crystal	case	functional	remark	result
clean Ru(0001) surface	reaction NiCp2 → C10H9Ni* + H* (by C-H scission; NiCp2 = bis(cyclopentadienyl)nickel), 1.01 nm² cell, gas at 10 Pa	transition-state theory on rev-vdW-DF2//r²SCAN+rVV10	this method missed its lab check on sticking probabilities; assumes that the H is carried off; crowded by its periodic images; the adsorbed molecule has a nearly broken bond	log10 of the net rate per site in s⁻¹ at 150 °C, ignoring competing reactions 4.3; log10 of the net rate per site in s⁻¹ at 250 °C, ignoring competing reactions 4.2; log10 of the net rate per site in s⁻¹ at 350 °C, ignoring competing reactions 4.2; log10 of the net rate per site in s⁻¹ at 450 °C, ignoring competing reactions 4.2
Pb-for-In substitution in a freestanding monolayer of InSe	-	HSE	such values missed their lab check	trap level Et − Ev (+1/0) 1.25 eV; donor ionization energy (+1/0) 1.01 eV; ε(+1/0) vs. vacuum -5.18 eV; acceptor ionization energy (0/-1) 1.79 eV; trap depth Ec − Et (0/-1) 0.48 eV; ε(0/-1) vs. vacuum -4.64 eV
bare anatase TiO2(101) surface	ligand transfer O* + Hacac → O-H* + acac*, which hands acac to a top Ti atom (originally bonded to 5 O), 1.55 nm² cell	r²SCAN+rVV10	not checked against measurements; a lower path may exist	activation barrier relative to the adsorbed state 0.40 eV; transition state energy with respect to the separated reactants -0.93 eV; reverse reaction barrier 0.60 eV; overall barrier (largest rise from any state to a later one) 0.40 eV
w-GaN:Sc with Sc at 25% of cation sites	stress-free, one quasi-random Ga36Sc12N48 cell	r²SCAN	-	lattice constant a 3.273 Å; lattice parameter c 5.206 Å
gas-phase DEA channel ZrCl4(AsH3) + e⁻ → ZrCl4⁻ + AsH3	-	r²SCAN-D4//ωB97X-D3(BJ)	not checked against measurements	0 K thermochemical limit for the reaction -1.26 eV
elementary step *SiIN(C(CH3)(NCH(CH3)2))(CH(CH3)2) → *iPr-amd + *SiI on CoSi(100) (Co/Si-terminated)	iPr-amd: N,N'-diisopropylacetamidinate	RPBE//rev-vdW-DF2	not checked against measurements	reaction energy with each species adsorbed separately -0.64 eV
Rh_Ti in a-Ti38B25N37	mean over sites	r²SCAN	not checked against measurements; a learned potential made the glass	substitution energy relative to bulk Rh and bulk Ti 2.45 eV
the reaction Mo(OH)* + H* → Mo* + H2O* on Mo/N-terminated β-Mo2N(001)	-	optB88-vdW//rev-vdW-DF2	this method puts whole depositions too far uphill	reaction energy with each species adsorbed separately 1.33 eV
layer of Cl adatoms on the Si-terminated TiSi(210) surface (b < c < a setting)	0.97 nm² cell	rev-vdW-DF2	at best metastable in rev-vdW-DF2	φ (coverage 12.3 nm⁻²) 5.67 eV; adsorbate Bader charge, averaged over the adlayer, at 12.3 adsorbates/nm² -0.60 e
gaseous [CuI]2	name: copper monoiodide dimer	CCSD(T)//ωB97X-D3(BJ)	not checked against measurements	adiabatic IP 8.75 eV; adiabatic electron affinity (rearranged anion) 1.42 eV
added Pb atom in a-Si3N4	charge +1, Fermi level at mid-gap, mean over cells' lowest sites	PBEsol on r²SCAN geometries	not checked against measurements; a learned potential made the glass; charge or spin leaves the guest in some cells; the guest binds to a flaw of the glass in some cells; this method may prefer other sites	E_sol vs. bulk Pb 2.41 eV; insertion energy relative to an isolated Pb atom -0.94 eV
gas-phase dissociative ionization e⁻ + Al(C5Me5)Me → Al(C5Me5) + CH3⁺ + 2 e⁻	-	r²SCAN-D4//ωB97X-D3(BJ)	not checked against measurements	0 K thermochemical limit for the reaction 11.33 eV
the aqueous equilibrium [Si(H3SiO4)2(OH)2] ⇌ [Si(H2SiO4)(H3SiO4)(OH)2]⁻ + H⁺	ligand, in any protonation state: silicate	r²SCAN-D4/SMD//B3LYP-D4 with no outer waters and a literature proton hydration energy	the same calculation in ωB97M-V/SMD missed its lab check; the method's mean absolute error on like measurements is 4.0 log units	acidity constant pK_a at 25 °C 7.1
adsorbed layer of N atoms on Al/Rh-terminated RhAl(110)	1.01 nm² cell	RPBE//rev-vdW-DF2	not checked against measurements	mean energy of formation per adsorbate from N2(g) at 1.0 per nm² 0.60 eV; mean energy of formation per adsorbate from N2(g) at 4.0 per nm² 0.59 eV
gas-phase electron-impact dissociative ionization PbH3 + e⁻ → PbH2⁺ (weakly bound complex) + H + 2e⁻	-	PBE0-D3(BJ)//ωB97X-D3(BJ)	not checked against measurements	0 K thermochemical limit for the reaction 8.10 eV
the reaction Ni(CH2CHCH2)(Cp)* + O* → Ni(CH2CHCH)(Cp)* + OH* on Ni(111)	-	r²SCAN+rVV10//rev-vdW-DF2	this method puts whole depositions too far uphill	reaction energy with each species adsorbed separately -1.82 eV